At the PET-OMAD-S (machine-learned potential) level, tetragonal Ta3Al5 (space group P4/mmm) shows a C44 of 90.87 GPa and a Poisson's ratio νH in the Hill approximation of 0.275.

At the r²SCAN level, CsCl-type CaTl (space group Pm-3m) (+3.38% shear strain between [001] and [110]) (remark: without LO-TO splitting) shows a highest phonon wavenumber at q = 0 (without LO–TO splitting) of 142 cm^-1.